Task: estimate the GGA-PBEsol result for Al₈O₈TeSe₃ (space group #12) (at a pressure of 7.5 GPa).
Answer: a-axis length 9.934 Å, unit-cell edge length b 9.935 Å, c-axis lattice parameter 6.404 Å, mass density 4.050 g cm⁻³, avg. NN distance rNN 1.957 Å and shortest O–X distance (X in the first shell) 1.879 Å

Q: What does r2SCAN meta-GGA give for NbFeSb half-Heusler?
A: The a-axis length is 5.923 Å, the mass density is 8.647 g cm⁻³ and the avg. NN distance rNN is 2.565 Å.
As measured, it has a = 5.95 Å (half-Heusler).

Q: What does GGA-PBE give for ordered Ga₀.₅Al₀.₅N (space group #156)?
A: The a-axis length is 3.173 Å, the c-axis lattice parameter is 20.55 Å, the mass density is 4.625 g cm⁻³, the avg. NN distance rNN is 1.925 Å, the shortest Ga–X distance (X in the first shell) is 1.946 Å and the maximum distance from Ga to its first-shell neighbors is 1.987 Å.

Q: What does GGA-PBEsol give for HfTi4N5 (space group R-3m) (+2% biaxial strain in the (0001) plane)?
A: The a-axis length is 3.086 Å, the c-axis lattice parameter is 36.30 Å, the mass density is 7.323 g cm⁻³, the avg. NN distance rNN is 2.145 Å, the shortest Ti–X distance (X in the first shell) is 2.128 Å and the maximum distance from Ti to its first-shell neighbors is 2.163 Å.

Q: What does GGA-PBE give for ZrNb₃C₄ (space group #166) (biaxial ε∥ = -3%, (0001) plane)?
A: The a-axis length is 3.110 Å, the c-axis lattice parameter is 32.09 Å, the mass density is 7.747 g cm⁻³, the avg. NN distance rNN is 2.228 Å, the shortest Nb–X distance (X in the first shell) is 2.215 Å and the maximum distance from Nb to its first-shell neighbors is 2.224 Å.

Q: What does GGA-PBE give for MnFe2 (space group Fmmm)?
A: The a-axis length is 2.796 Å, the unit-cell edge length b is 3.980 Å, the c-axis lattice parameter is 12.07 Å, the mass density is 8.238 g cm⁻³ and the avg. NN distance rNN is 2.432 Å.

Q: What does PBE+D3(BJ) give for WMoSSe₃ (space group #156)?
A: The a-axis length is 3.245 Å, the c-axis lattice parameter is 12.60 Å, the mass density is 7.929 g cm⁻³, the avg. NN distance rNN is 2.490 Å, the shortest W–X distance (X in the first shell) is 2.419 Å and the maximum distance from W to its first-shell neighbors is 2.537 Å.

Q: What does PBE+D3(BJ) give for Mo₃VS₈ (space group #25) (biaxial ε∥ = -0.5%, (010) plane)?
A: The a-axis length is 3.132 Å, the unit-cell edge length b is 11.88 Å, the c-axis lattice parameter is 5.433 Å, the mass density is 4.889 g cm⁻³, the avg. NN distance rNN is 2.371 Å and the shortest V–X distance (X in the first shell) is 2.335 Å.

Q: What does GGA-PBE give for Li₂MnCoP₂ (space group #115)?
A: The a-axis length is 3.704 Å, the c-axis lattice parameter is 5.888 Å, the mass density is 3.899 g cm⁻³, the avg. NN distance rNN is 2.354 Å, the shortest Li–X distance (X in the first shell) is 2.613 Å and the maximum distance from Li to its first-shell neighbors is 2.757 Å.

Task: estimate the PBE+U result for NaCdNiF₆ (space group #163).
Answer: a-axis length 5.484 Å and c-axis lattice parameter 9.284 Å

Task: estimate the r2SCAN meta-GGA result for Hf₃Zr₃AlSn (space group #148).
Answer: a-axis length 7.854 Å, c-axis lattice parameter 19.25 Å, mass density 9.254 g cm⁻³ and avg. NN distance rNN 2.831 Å

Q: What does GGA-PBEsol give for ordered Sn₀.₀₆₂₅Ge₀.₁₈₇₅Si₀.₇₅ (space group #8)?
A: The a-axis length is 17.06 Å, the unit-cell edge length b is 3.921 Å, the c-axis lattice parameter is 12.99 Å, the mass density is 3.287 g cm⁻³, the avg. NN distance rNN is 2.372 Å and the cell angle beta (conventional cell) is 128.5 deg.

Q: What does GGA-PBE give for TiSiO4 (space group Cmmm) (-0.8% biaxial strain in the (001) plane)?
A: The a-axis length is 6.245 Å, the unit-cell edge length b is 6.309 Å, the c-axis lattice parameter is 2.818 Å, the mass density is 4.185 g cm⁻³, the avg. NN distance rNN is 1.833 Å and the shortest Ti–X distance (X in the first shell) is 1.927 Å.

Q: What does GGA-PBEsol give for C₅SiN₈ (space group #82)?
A: The a-axis length is 5.623 Å, the c-axis lattice parameter is 5.636 Å, the mass density is 3.731 g cm⁻³ and the avg. NN distance rNN is 1.467 Å.

Q: What does GGA-PBE give for cubic perovskite PbHfO₃?
A: The a-axis length is 4.159 Å, the mass density is 10.01 g cm⁻³ and the avg. NN distance rNN is 2.252 Å.

Q: What does GGA-PBE give for Lu₃Cr₆NiC₂ (space group #63)?
A: The a-axis length is 5.513 Å, the unit-cell edge length b is 8.537 Å and the c-axis lattice parameter is 14.42 Å.